Calculated properties

r²SCAN+rVV10 run on Hf2BTe MAX phase finished: density = 11.11 g/cm³, energy above competing phases = -33 meV/atom, cohesive energy = 6.43 eV/atom, states at Fermi level = 0.47 per eV per atom
r2SCAN run on Li2NiAl4 (Cmcm, no. 63) finished: density = 2.82 g/cm³, energy above competing phases = 108 meV/atom, cohesive energy = 3.41 eV/atom, states at Fermi level = 0.23 per eV per atom
r2SCAN run on Na3AlF6 (R-3, no. 148) finished: density = 2.95 g/cm³, cohesive energy = 4.60 eV/atom [measured: Na3AlF6 (cryolite, P21/c): density = 2.97 g/cm³ (298 K)]
r2SCAN run on BaFe2N2 (Cmmm) finished: density = 5.47 g/cm³, energy above competing phases = 457 meV/atom, cohesive energy = 4.24 eV/atom
r2SCAN run on SnTa2MoTeSe2S3 (P-1, no. 2) finished: density = 7.02 g/cm³, energy above competing phases = 55 meV/atom, cohesive energy = 4.94 eV/atom
r2SCAN run on Ag2Cr3Hf4Si3O24 (C2, no. 5) finished: density = 4.64 g/cm³, energy above competing phases = 59 meV/atom, cohesive energy = 6.03 eV/atom
r²SCAN+rVV10 run on CuSn2S4 (Fd-3m) finished: density = 4.86 g/cm³, energy above competing phases = 38 meV/atom, cohesive energy = 3.79 eV/atom, states at Fermi level = 0.40 per eV per atom
r2SCAN run on Sr2Ca2Dy2NiAl2O11 (C2/m) finished: density = 5.99 g/cm³, energy above competing phases = 30 meV/atom
r²SCAN+rVV10 run on CuMg2AlTe4 (I-4, no. 82) finished: density = 4.48 g/cm³, energy above competing phases = 20 meV/atom, cohesive energy = 3.38 eV/atom
r2SCAN run on V3CrCoB4 (Cm, no. 8) finished: density = 6.35 g/cm³, cohesive energy = 5.88 eV/atom, states at Fermi level = 0.488 per eV per atom
r2SCAN run on MoGaSi (Fdd2) finished: density = 7.52 g/cm³, energy above competing phases = 74 meV/atom, cohesive energy = 4.64 eV/atom, states at Fermi level = 0.51 per eV per atom
r2SCAN run on SrThV2O8 (Pc) finished: density = 5.47 g/cm³, energy above competing phases = 21 meV/atom, cohesive energy = 6.52 eV/atom
r2SCAN run on Si11As4 (P-4m2, no. 115) finished: density = 3.21 g/cm³, cohesive energy = 4.21 eV/atom
r2SCAN run on Li2MgNb4O8 (P2/m, no. 10) finished: density = 5.73 g/cm³, energy above competing phases = 36 meV/atom, cohesive energy = 6.19 eV/atom
r²SCAN+rVV10 run on ordered In0.75Ga0.25Bi (P-43m, no. 215) finished: density = 8.01 g/cm³, energy above competing phases = 85 meV/atom, cohesive energy = 2.57 eV/atom, states at Fermi level = 0.56 per eV per atom
r2SCAN run on Ca2BN2 (R-3m, no. 166) finished: density = 1.89 g/cm³, cohesive energy = 5.13 eV/atom, states at Fermi level = 0.157 per eV per atom
r2SCAN run on GaRh3O6 (R3, no. 146) finished: density = 7.59 g/cm³, energy above competing phases = 33 meV/atom, cohesive energy = 4.79 eV/atom
r2SCAN run on LuMgNi2 (Fm-3m, no. 225) finished: density = 8.30 g/cm³, energy above competing phases = 93 meV/atom, cohesive energy = 4.07 eV/atom, states at Fermi level = 0.65 per eV per atom
r2SCAN run on Y3AuO (Cmcm, no. 63) finished: density = 7.50 g/cm³, energy above competing phases = 58 meV/atom, cohesive energy = 5.38 eV/atom, states at Fermi level = 0.79 per eV per atom
r2SCAN run on Al7Si2P7 (R3m) finished: density = 2.33 g/cm³, energy above competing phases = 86 meV/atom, cohesive energy = 4.20 eV/atom
r2SCAN run on CsAg3S2 (P-3m1, no. 164) finished: density = 4.59 g/cm³, energy above competing phases = -24 meV/atom, cohesive energy = 3.07 eV/atom
r2SCAN run on α-IrSn4 finished: density = 9.49 g/cm³, energy above competing phases = 13 meV/atom, cohesive energy = 4.20 eV/atom, states at Fermi level = 0.25 per eV per atom
r2SCAN run on Mg2SiO4 (Fd-3m, no. 227) finished: density = 3.57 g/cm³, energy above competing phases = 55 meV/atom, cohesive energy = 5.80 eV/atom [measured: density = 3.559 g/cm³ (ringwoodite (γ), single crystal)]
r²SCAN+rVV10 run on YThSbAs (R3m, no. 160) finished: density = 7.64 g/cm³, energy above competing phases = 35 meV/atom, cohesive energy = 5.61 eV/atom, states at Fermi level = 0.43 per eV per atom
r²SCAN+U run on CrTaO4 (P2/c, no. 13) finished: density = 7.69 g/cm³, energy above competing phases = -26 meV/atom
r2SCAN run on ordered Ge0.125Si0.875C (P-3m1, no. 164) finished: density = 3.58 g/cm³, energy above competing phases = 80 meV/atom, cohesive energy = 6.27 eV/atom
r2SCAN run on ordered Sn0.5Ge0.5Te (R3m, no. 160) finished: density = 5.63 g/cm³, energy above competing phases = 11 meV/atom, cohesive energy = 3.07 eV/atom
rev-vdW-DF2 run on Na2N (Fmmm) finished: density = 1.35 g/cm³, states at Fermi level = 0.534 per eV per atom
r2SCAN run on Pd3Ga (Pm-3m, no. 221) finished: density = 11.02 g/cm³, cohesive energy = 4.23 eV/atom, states at Fermi level = 0.827 per eV per atom
r2SCAN run on Al2Zr3O6(BO3)2 (R-3, no. 148) finished: density = 4.53 g/cm³, energy above competing phases = 85 meV/atom, cohesive energy = 6.97 eV/atom
r2SCAN run on Mg2IrAg (P4/mmm, no. 123) finished: density = 8.89 g/cm³, energy above competing phases = -3 meV/atom, cohesive energy = 3.66 eV/atom, states at Fermi level = 0.28 per eV per atom
r²SCAN+rVV10 run on ordered Hg0.25Cd0.75Se2 (R-3, no. 148) finished: density = 6.58 g/cm³, cohesive energy = 2.56 eV/atom